Calculated properties

When a niobium atom occupying a tungsten lattice site (Nb(W)) in WMoSe2Te2 (P3m1, No. 156) (1 in every 4 substituted) is calculated with r²SCAN+D3(BJ), the unit-cell parameter a is 3.442 angstrom, the c-axis lattice parameter is 13.45 angstrom, the average nearest-neighbor distance at the 6-coordinate dopant site is 2.662 angstrom and the lattice volume change on a per-atom basis is 0.472 %.
When HfZrBr8 (P2) is calculated with SCAN (remark: doubtful: it includes the strain energy of another functional's geometry), the E_f is -1.73 eV/atom.
When Ga substituting for Ge (3-fold site) in Pd6Ge2Si (P-6) (16.7% Ga) is calculated with PBE+rVV10L, the density of states within about 0.4 eV of the Fermi energy is 0.261 states/eV per atom.
We ran PBE on the (010) surface plane of Ti2SiGe (C2/m, No. 12) (5.5 Å thick) and found that its density of states within about 0.2 eV of the Fermi energy is 1.020 states/eV per atom.
When a 2D sheet of TaMo3Se8 (Cm, No. 8) (1 monolayer) is calculated with r²SCAN+SOC, the computed energy band gap is 0.00 eV.
We ran PBEsol on InGaP2 (R-3m) and found that its computed energy band gap is 0.00 eV. In the lab, InGaP2 (phase not stated) shows a band gap of 1.83 eV (p-type).
When Fe2SbAsS2 (Pc, No. 7) is calculated with MACE-MPA-0 (machine-learned potential) (remark: without LO-TO splitting), the top zone-centre optical mode is 408 cm⁻¹.
We ran PBE on the (100) surface of CoCuAl2 (Pmn21) (4.1 Å film) and found that its density of states within about 0.2 eV of the Fermi energy is 0.610 states/eV per atom.
When the (111) surface of antifluorite Li2S (Fm-3m) (6.6 Å film) is calculated with LDA (remark: doubtful: it includes the strain energy of another functional's geometry), the surface energy γ is 0.45 J m-2.
When MgCdPI (P3m1, No. 156) (with -1% equibiaxial strain parallel to (0001) in the ordered crystal's frame) is calculated with HSE03, the computed largest energy gap near the Fermi level is 0.910 eV and the computed gap between the highest occupied and lowest unoccupied levels is 0.910 eV.
We ran PBE on a neutral vacant silicon site (Va(Si)) in Y3Si2F (P-4m2, No. 115) (24-atom supercell, referenced to the pure elements) (remark: doubtful: it includes the strain energy of another functional's geometry) and found that its defect formation enthalpy ΔHf is 0.79 eV.
We ran HSE06@PBE on the (001) surface plane of SnF2 (P4_12_12, No. 92) (10.6 Å thick) and found that its ionization potential (IP) is 6.46 eV.